Calculated properties

1. Na2PtS2 (Cmc2_1, #36): r2SCAN αe 2.08, electron polaron binding energy 53 meV, polaron effective mass m*p (electron) 1.1 m₀, averaged LO-phonon energy ELO 25 meV
2. Ba4As2S (I-42d, #122): r2SCAN + SOC σaa/τ at zero doping and T = 900 K 0.0014 ×10¹⁸ per Ω m s, intrinsic electrical conductivity in the c direction divided by the relaxation time at 900 K 0.0016 ×10¹⁸ per Ω m s
3. SrYF5 (C2/c, #15): r2SCAN formation energy from the elements -4.4 eV atom⁻¹
4. RbF·H2O (Pnma): r2SCAN gravimetric heat capacity at constant volume (298 K) 0.638 J g⁻¹ K⁻¹
5. BiAlS3 (P2_1/c, #14): r2SCAN+rVV10 Bi RMS displacement per axis at 0 K 0.037 Å, Al RMS displacement per axis at 0 K 0.054 Å, S RMS displacement per axis at 0 K 0.054 Å
6. 1T-ZrSe2 (P-3m1): r2SCAN + SOC (remark: The undoped crystal's own electrons and holes change the coefficient by 10 μV/K or more up to 10¹⁹ per cm³ at 600 K and up to 10¹⁹ at 900 K, and the second set's often at heavier doping and lower temperature too. Those values hang on the gap, and on giving electrons and holes the same relaxation time. r2SCAN usually makes a gap too narrow. HSE06 gives these bands a gap of 0.80 eV) undoped conductivity σ divided by scattering time τ at 300 K 0.00026 ×10¹⁸ per Ω m s, undoped conductivity σ divided by scattering time τ at 600 K 0.091 ×10¹⁸ per Ω m s, undoped conductivity σ divided by scattering time τ at 900 K 0.84 ×10¹⁸ per Ω m s
7. Fe14O15 (P-1, #2): r2SCAN+U largest phonon frequency in the Brillouin zone 572 cm-1, highest LO phonon frequency at Γ 560 cm-1, average phonon frequency ⟨ω⟩ 299 cm-1, Debye temperature from the mean lattice vibrational frequency 573 K, max. phononic bandgap width 0 cm-1, phonon zero-point energy EZP 55.6 meV/atom
8. LiUO2(AsO4)·4H2O (P4/n): r2SCAN+rVV10 closest H–O contact distance 0.98 Å, closest As–O contact distance 1.68 Å, closest U–O contact distance 1.79 Å, closest Li–O contact distance 1.95 Å
9. Au3NbTe2Se2 (Cmm2), electrons: r2SCAN + SOC (remark: The undoped crystal's own electrons and holes change the coefficient by 10 μV/K or more up to 10¹⁸ per cm³ at 900 K, and the second set's often at heavier doping and lower temperature too. Those values hang on the gap, and on giving electrons and holes the same relaxation time. r2SCAN usually makes a gap too narrow. HSE06 gives these bands a gap of 1.46 eV) (S²σ/τ)_max at T = 300 K 15 ×10¹⁰ W/(m K² s), (S²σ/τ)_max at T = 600 K 23 ×10¹⁰ W/(m K² s), (S²σ/τ)_max at T = 900 K 26 ×10¹⁰ W/(m K² s)
10. αII-vanadium oxyphosphate, at 600 K: r2SCAN+rVV10 phonon thermal conductivity 4.9 W m-1 K-1, isotopically pure lattice thermal conductivity 4.9 W m-1 K-1, lattice thermal conductivity including grain-boundary scattering (100 nm grains) 4.3 W m-1 K-1, lattice contribution to the thermal diffusivity 1.5 mm²/s, isochoric volumetric heat capacity 3.16 MJ/(m³ K), anharmonic linewidth/frequency (heat-capacity-weighted, %) 3.2
11. BeSnAsP (Cc): r2SCAN elastic tensor component C11 150 GPa, elastic tensor component C12 22.3 GPa, elastic tensor component C13 48.1 GPa, elastic tensor component C22 151 GPa, elastic tensor component C23 48.0 GPa, elastic tensor component C33 122 GPa
12. TiVO3 (R-3, #148): r2SCAN+U largest phonon frequency in the Brillouin zone 692 cm-1, highest LO phonon frequency at Γ 677 cm-1, average phonon frequency ⟨ω⟩ 378 cm-1, Debye temperature from the mean lattice vibrational frequency 725 K, max. phononic bandgap width 18 cm-1, phonon zero-point energy EZP 70.2 meV/atom
13. NiZr2S4 (Cm), at 600 K: r2SCAN wavenumber below which vibrational modes carry 50% of the heat current 52 cm-1, wavenumber below which vibrational modes carry 90% of the heat current 109 cm-1
14. Cs2PuO2Cl4 (C2/m): r2SCAN+rVV10 u_rms(Cs) along a at 298 K 0.153 Å, root-mean-square displacement of cesium atoms along b at 298 K 0.180 Å, 298 K rms displacement ⟨u_c²⟩^(1/2) of cesium atoms 0.162 Å, u_rms(Pu) along a at 298 K 0.134 Å, root-mean-square displacement of plutonium atoms along b at 298 K 0.140 Å, 298 K rms displacement ⟨u_c²⟩^(1/2) of plutonium atoms 0.139 Å
15. post-perovskite sodium zinc fluoride: r2SCAN largest phonon frequency in the Brillouin zone 508 cm-1, highest LO phonon frequency at Γ 508 cm-1, average phonon frequency ⟨ω⟩ 241 cm-1, Debye temperature from the mean lattice vibrational frequency 463 K, max. phononic bandgap width 0 cm-1, phonon zero-point energy EZP 44.8 meV/atom
16. RbSmSe2 (R-3m, #166): r2SCAN+rVV10 Rb RMS displacement per axis at 0 K 0.051 Å, Sm RMS displacement per axis at 0 K 0.036 Å, Se RMS displacement per axis at 0 K 0.044 Å
17. Nb2FePtSn2 (I-42d, #122), electrons: r2SCAN + SOC (remark: The undoped crystal's own electrons and holes change the coefficient by 10 μV/K or more up to 10¹⁸ per cm³ at 600 K and up to 10¹⁹ at 900 K, and the second set's often at heavier doping and lower temperature too. Those values hang on the gap, and on giving electrons and holes the same relaxation time. HSE06 gives these bands a gap of 1.08 eV) Seebeck coefficient α for a doping density of 1e+18/cm³ at 900 K -269 uV/K, Seebeck coefficient α for a doping density of 1e+19/cm³ at 900 K -362 uV/K, Seebeck coefficient α for a doping density of 1e+20/cm³ at 900 K -230 uV/K, Seebeck coefficient α for a doping density of 1e+21/cm³ at 900 K -90 uV/K
18. SrTa2N4 (Cmcm, #63): r2SCAN closest Ta–N contact distance 1.98 Å, closest Sr–N contact distance 2.50 Å
19. YO(OH) (P21/m): r2SCAN centroid of the Y-projected phonon DOS 198 cm-1, centroid of the O-projected phonon DOS 397 cm-1, centroid of the H-projected phonon DOS 1585 cm-1
20. CsIn3F10 (Pmma, #51): HSE06 electronic part of the relative permittivity (εel) 2.25, refraction index 1.50, birefringence δ 0.018, reflectance in the transparent region below the gap 0.040, electronic dipole polarizability 15.2 Å³ per formula unit
21. praseodymium scandium borate (C2/c, #15), at 300 K: r2SCAN median mean free path of heat carriers 7.0 nm, median speed of heat-carrying phonons 2.5 km/s, median phonon scattering time for heat-carrying modes 3.1 ps
22. BaPd2P4 (I4/mmm, #139): r2SCAN Tc assuming an effective Coulomb repulsion μ* of 0.10 0.44 K, Tc assuming an effective Coulomb repulsion μ* of 0.16 0.00 K
23. Cr2(PO4)I (P21/c), at 600 K: r2SCAN+U κL along a 1.4 W m-1 K-1, b-direction phonon thermal conductivity kph 1.3 W m-1 K-1, κ_lat (c axis) 1.7 W m-1 K-1
24. La3As2O7Cl (P4_2/mnm, #136): r2SCAN (remark: has imaginary modes; without LO-TO splitting) ω_max(Γ) 798 cm-1
25. Sr2ZnTeS5 (Cmc2_1, #36): r2SCAN (remark: has imaginary modes; without LO-TO splitting) ω_max(Γ) 338 cm-1
26. BaNi(SO4)2 (C2/m): r2SCAN+U average self-force constant of Ba 88 N/m, average self-force constant of Ni 194 N/m, average self-force constant of S 1241 N/m, average self-force constant of O 368 N/m
27. bismuth pentafluoride (I4/m, #87), electrons: HSE06 + SOC (S²σ/τ)_max at T = 300 K 3.9 ×10¹⁰ W/(m K² s), (S²σ/τ)_max at T = 600 K 11 ×10¹⁰ W/(m K² s), (S²σ/τ)_max at T = 900 K 19 ×10¹⁰ W/(m K² s)
28. BaZnOTe (P6_3mc, #186): r2SCAN+rVV10 vibrational Helmholtz energy A_vib at 50 K 31 meV/atom, vibrational Helmholtz energy A_vib at 100 K 26 meV/atom, vibrational Helmholtz energy A_vib at 200 K 3 meV/atom, vibrational Helmholtz energy A_vib at 298 K -30 meV/atom, vibrational Helmholtz energy A_vib at 600 K -175 meV/atom, vibrational Helmholtz energy A_vib at 1000 K -426 meV/atom
29. MnAl2TeO8 (Cmmm, #65): r2SCAN+U closest Al–O contact distance 1.85 Å, closest Mn–O contact distance 1.87 Å, closest Te–O contact distance 1.91 Å
30. ZnNi4O8 (R-3m): r2SCAN+U (remark: may be too low, without LO-TO splitting) largest phonon frequency in the Brillouin zone 678 cm-1
31. Ga3AlN4 (Cm, #8): r2SCAN maximum thickness-shear electromechanical coupling coefficient k² 2.6 %, largest effective e31 of a substrate-clamped film 0.68 C m⁻², highest figure of merit for piezoelectric energy harvesting 5.0 GPa
32. Sc3FeC4 (Immm, #71): r2SCAN net spin moment 0.1 Bohr magnetons per atom